We ran r²SCAN + T-matrix and Boltzmann transport on a substitutional Sb impurity at the B site in c-BN (electrically neutral, 1x10^20 defects/cc) (remark: this method missed its lab check) and found that its κph at room temperature for a 20 nm phonon-boundary scattering length is 47.8 W/(m K), its κph at room temperature for a 100 nm phonon-boundary scattering length is 94.9 W/(m K) and its κph at room temperature for a 1000 nm phonon-boundary scattering length is 136 W/(m K).
We ran r²SCAN + T-matrix and Boltzmann transport on a substitutional F impurity at the As site in ZB AsIn (off-centre F configuration, q = +2, n_def = 1 × 10^20 cm^-3, phonon–electron scattering omitted) (remark: this method missed its lab check on dopants that give free carriers; the defect's scattering is probably a little low; the host's gap nearly or wholly closes in this functional; rough, as a distortion around the defect is nearly unstable) and found that its lattice thermal conductivity at room temperature with defect scattering from force-constant changes only is 7.92 W/(m K).
When interstitial Mg in C in Fd-3m (charge +2, no free-carrier scattering, 1e20 defects/cm³) is calculated with PBEsol (partly with r²SCAN force constants) + T-matrix and Boltzmann transport (remark: the same calculation in r2SCAN missed its lab check on dopants that give free carriers; from a small supercell, whose images affect the defect strongly), the κph at room temperature for a 20 nm phonon-boundary scattering length is 55.1 W/(m K), the κph at room temperature for a 100 nm phonon-boundary scattering length is 124 W/(m K) and the κph at room temperature for a 1000 nm phonon-boundary scattering length is 231 W/(m K).
We ran HSE06 (partly with r²SCAN force constants) + T-matrix and Boltzmann transport on Zn at an interstitial site in 4H-CSi (4H, q = +2, n_def = 1×10²⁰ cm⁻³, without phonon-carrier scattering, isotropic average) (remark: the same calculation in r2SCAN missed its lab check on dopants that give free carriers; the defect's scattering is probably a little low) and found that its κph at room temperature for a 20 nm phonon-boundary scattering length is 23.5 W/(m K), its κph at room temperature for a 100 nm phonon-boundary scattering length is 47.3 W/(m K) and its κph at room temperature for a 1000 nm phonon-boundary scattering length is 82.2 W/(m K).
We ran r²SCAN + T-matrix and Boltzmann transport on a substitutional P impurity at the Mg site in MgO in Fm-3m (N_defect = 1e20 cm^-3, charge state +3, free-carrier scattering omitted) (remark: this method missed its lab check on dopants that give free carriers; the defect's scattering is probably a little low) and found that its κph at room temperature for a 20 nm phonon-boundary scattering length is 15.9 W/(m K), its κph at room temperature for a 100 nm phonon-boundary scattering length is 24.8 W/(m K) and its κph at room temperature for a 1000 nm phonon-boundary scattering length is 33.7 W/(m K).
When a substitutional Ce impurity at the Al site in α-Al2O3 in R-3c (charge state +1, free-carrier scattering neglected, defect concentration 1 × 10²⁰ cm⁻³, directionally averaged) is calculated with PBEsol (partly with r²SCAN force constants) + T-matrix and Boltzmann transport (remark: the same calculation in r2SCAN missed its lab check on dopants that give free carriers; may not be converged in the phonon mesh), the lattice thermal conductivity at room temperature with defect scattering from the mass difference only is 27.2 W/(m K).
When Fe at an interstitial site in diamond cubic Si in Fd-3m (neutral defect with 2 unpaired electrons) is calculated with r²SCAN + T-matrix and Boltzmann transport (remark: this method missed its lab check; leaves out scattering by the defect's spin or reorientation), the kL (300 K, defect conc. 1e17 cm⁻³) is 165 W/(m K), the lattice thermal conductivity at room temperature for a defect concentration of 1 × 10¹⁸ cm⁻³ is 162 W/(m K), the 300 K lattice thermal conductivity at a defect density of 1E19 cm-3 is 145 W/(m K), the lattice thermal conductivity (LTC) with 1 × 10^20 defects/cm^3 at room temperature is 91.5 W/(m K) and the phonon thermal conductivity at room temperature and a defect density of 1 × 10²¹ cm⁻³ is 38.1 W/(m K).
When a substitutional Zn impurity at the Ga site in zincblende AsGa in F-43m (N_defect = 1e20 cm^-3, charge state -1, free-carrier scattering omitted) is calculated with r²SCAN + T-matrix and Boltzmann transport (remark: this method missed its lab check on dopants that give free carriers; the defect's scattering is probably a little low; the change in the bonds probably reaches beyond the atoms calculated), the lattice thermal conductivity at room temperature with defect scattering from force-constant changes only is 38.0 W/(m K).
We ran r²SCAN + T-matrix and Boltzmann transport on As at an interstitial site in bixbyite In2O3 in Ia-3 (q = +3, without phonon-carrier scattering) (remark: this method missed its lab check on dopants that give free carriers; the defect's scattering is probably a little low; rough, as it's largely extrapolated to long waves; rough, as an atom is too loosely held to be harmonic) and found that its phonon thermal conductivity at room temperature and a defect density of 1 × 10²¹ cm⁻³ is 1.90 W/(m K).
When As on B's site in zinc-blende BP in F-43m (charge +1, 1 unpaired electron, no free-carrier scattering, 1e20 defects/cm³) is calculated with HSE06 (partly with r²SCAN force constants) + T-matrix and Boltzmann transport (remark: the same calculation in r2SCAN missed its lab check on dopants that give free carriers; leaves out scattering by the defect's spin or reorientation; from a small supercell, whose images affect the defect strongly), the lattice thermal conductivity at room temperature with defect scattering from the mass difference only is 183 W/(m K) and the lattice thermal conductivity at room temperature with defect scattering from force-constant changes only is 222 W/(m K).
When a substitutional Mo impurity at the Ga site in cubic GaP (N_defect = 1e20 cm^-3, charge state -1, free-carrier scattering omitted) is calculated with HSE06 (partly with r²SCAN force constants) + T-matrix and Boltzmann transport (remark: the same calculation in r2SCAN missed its lab check on dopants that give free carriers; from a small supercell, whose images affect the defect strongly), the lattice thermal conductivity at room temperature with defect scattering from the mass difference only is 88.1 W/(m K).
We ran HSE06 (partly with r²SCAN force constants) + T-matrix and Boltzmann transport on Fe at an interstitial site in zincblende Ge0.5Si0.5 (ordered configuration, charge state 0, spin S = 2/2, n_def = 1 × 10²⁰ cm⁻³) (remark: the same calculation in r2SCAN missed its lab check; leaves out scattering by the defect's spin or reorientation; from a small supercell, whose images affect the defect strongly; the real, disordered material conducts heat much less well) and found that its phonon thermal conductivity at room temperature including only the defect's force-constant perturbation and not its mass is 99.4 W/(m K).
We ran HSE06 (partly with r²SCAN force constants) + T-matrix and Boltzmann transport on a substitutional Co impurity at the B site in cubic AsB in F-43m (q = -1, S = 3/2, without phonon–carrier scattering, n_def = 1×10²⁰ cm⁻³) (remark: the same calculation in r2SCAN missed its lab check on dopants that give free carriers; leaves out scattering by the defect's spin or reorientation; from a small supercell, whose images affect the defect strongly) and found that its κph at room temperature for a 20 nm phonon-boundary scattering length is 18.3 W/(m K), its κph at room temperature for a 100 nm phonon-boundary scattering length is 47.3 W/(m K) and its κph at room temperature for a 1000 nm phonon-boundary scattering length is 91.9 W/(m K).
We ran r²SCAN + T-matrix and Boltzmann transport on a substitutional P impurity at the In site in w-InN (N_defect = 1e20 cm^-3, charge state +2, free-carrier scattering omitted) (remark: this method missed its lab check on dopants that give free carriers; the defect's scattering is probably a little low) and found that its in-plane (⊥ c) lattice thermal conductivity at room temperature is 53.9 W/(m K) and its phonon thermal conductivity parallel to the c-axis at room temperature is 57.4 W/(m K).
When a substitutional H impurity at the N site in 2H-AlN (defect charge -1, 1 unpaired spin, H shifted off its lattice site, akin to an interstitial-vacancy complex, no phonon scattering by electrons or holes, 1E20 defects/cc, mean over crystal directions) is calculated with PBEsol (partly with r²SCAN force constants) + T-matrix and Boltzmann transport (remark: the same calculation in r2SCAN missed its lab check on dopants that give free carriers; leaves out scattering by the defect's spin or reorientation; the change in the bonds probably reaches beyond the atoms calculated; from a small supercell, whose images affect the defect strongly), the lattice thermal conductivity at room temperature with defect scattering from the mass difference only is 294 W/(m K).
When a vacancy on O's site in ZnInGaO4 in R3m (ordered model, (1 Ga + 3 Zn)-coordinated O site, neutral, averaged over directions) is calculated with r²SCAN + T-matrix and Boltzmann transport (remark: this method missed its lab check; the real, disordered material conducts heat much less well; a lower structure may have been missed; this charge state may not be the stable one), the kL (300 K, defect conc. 1e17 cm⁻³) is 24.8 W/(m K), the lattice thermal conductivity at room temperature for a defect concentration of 1 × 10¹⁸ cm⁻³ is 24.6 W/(m K), the 300 K lattice thermal conductivity at a defect density of 1E19 cm-3 is 23.7 W/(m K), the lattice thermal conductivity (LTC) with 1 × 10^20 defects/cm^3 at room temperature is 19.0 W/(m K) and the phonon thermal conductivity at room temperature and a defect density of 1 × 10²¹ cm⁻³ is 10.8 W/(m K).
When Cu at an interstitial site in B4 OZn (N_defect = 1e20 cm^-3, charge state +1, free-carrier scattering omitted) is calculated with HSE06 (partly with r²SCAN force constants) + T-matrix and Boltzmann transport (remark: the same calculation in r2SCAN missed its lab check on dopants that give free carriers; the defect's scattering is probably a little low), the in-plane (⊥ c) lattice thermal conductivity at room temperature is 32.4 W/(m K) and the phonon thermal conductivity parallel to the c-axis at room temperature is 33.9 W/(m K).
When O at an interstitial site in α-GaN (charge state -2, free-carrier scattering neglected, defect concentration 1 × 10²⁰ cm⁻³, directionally averaged) is calculated with HSE06 (partly with r²SCAN force constants) + T-matrix and Boltzmann transport (remark: the same calculation in r2SCAN missed its lab check on dopants that give free carriers; the defect's scattering is probably a little low), the phonon thermal conductivity at room temperature including only the defect's force-constant perturbation and not its mass is 105 W/(m K).
We ran r²SCAN + T-matrix and Boltzmann transport on a substitutional H impurity at the Sb site in cubic GaSb (relaxed off-site H, interstitial–vacancy-like configuration, defect charge -2, excluding scattering by free electrons and holes) (remark: this method missed its lab check on dopants that give free carriers; the defect's scattering is probably a little low; rough, as an atom is too loosely held to be harmonic) and found that its kL (300 K, defect conc. 1e17 cm⁻³) is 35.7 W/(m K), its lattice thermal conductivity at room temperature for a defect concentration of 1 × 10¹⁸ cm⁻³ is 31.9 W/(m K), its 300 K lattice thermal conductivity at a defect density of 1E19 cm-3 is 20.7 W/(m K) and its lattice thermal conductivity (LTC) with 1 × 10^20 defects/cm^3 at room temperature is 8.51 W/(m K).
When O at an interstitial site in β-N4Si3 in P6_3/m (charge state 0, orientational average) is calculated with r²SCAN + T-matrix and Boltzmann transport (remark: this method missed its lab check; this method makes the pure crystal's conductivity far too high), the kL (300 K, defect conc. 1e17 cm⁻³) is 205 W/(m K), the lattice thermal conductivity at room temperature for a defect concentration of 1 × 10¹⁸ cm⁻³ is 203 W/(m K), the 300 K lattice thermal conductivity at a defect density of 1E19 cm-3 is 190 W/(m K), the lattice thermal conductivity (LTC) with 1 × 10^20 defects/cm^3 at room temperature is 136 W/(m K) and the phonon thermal conductivity at room temperature and a defect density of 1 × 10²¹ cm⁻³ is 67.1 W/(m K).
We ran HSE06 (partly with r²SCAN force constants) + T-matrix and Boltzmann transport on a substitutional B impurity at the Be site in wurtzite BeO in P6_3mc (N_defect = 1e20 cm^-3, charge state +1, free-carrier scattering omitted) (remark: the same calculation in r2SCAN missed its lab check on dopants that give free carriers; the defect's scattering is probably a little low) and found that its in-plane (⊥ c) lattice thermal conductivity at room temperature is 277 W/(m K) and its phonon thermal conductivity parallel to the c-axis at room temperature is 271 W/(m K).
When Na at an interstitial site in diamond-cubic Ge in Fd-3m (N_defect = 1e20 cm^-3, charge state +1, free-carrier scattering omitted) is calculated with HSE06 (partly with r²SCAN force constants) + T-matrix and Boltzmann transport (remark: the same calculation in r2SCAN missed its lab check on dopants that give free carriers), the phonon thermal conductivity at room temperature including only the defect's force-constant perturbation and not its mass is 52.6 W/(m K).
When a substitutional Nb impurity at the In site in cubic InP in F-43m (neutral defect with 2 unpaired electrons) is calculated with PBEsol (partly with r²SCAN force constants) + T-matrix and Boltzmann transport (remark: the same calculation in r2SCAN missed its lab check; leaves out scattering by the defect's spin or reorientation; from a small supercell, whose images affect the defect strongly), the kL (300 K, defect conc. 1e17 cm⁻³) is 51.1 W/(m K), the lattice thermal conductivity at room temperature for a defect concentration of 1 × 10¹⁸ cm⁻³ is 50.6 W/(m K), the 300 K lattice thermal conductivity at a defect density of 1E19 cm-3 is 46.2 W/(m K), the lattice thermal conductivity (LTC) with 1 × 10^20 defects/cm^3 at room temperature is 29.7 W/(m K) and the phonon thermal conductivity at room temperature and a defect density of 1 × 10²¹ cm⁻³ is 14.3 W/(m K).
When TeZn in F-43m is calculated with PBEsol (partly with r²SCAN force constants) + Boltzmann transport (3- and 4-phonon and isotope scattering) (remark: well above measurements, though those samples conduct poorly), the κph at room temperature for a 20 nm phonon-boundary scattering length is 2.89 W/(m K), the κph at room temperature for a 100 nm phonon-boundary scattering length is 6.32 W/(m K) and the κph at room temperature for a 1000 nm phonon-boundary scattering length is 13.5 W/(m K).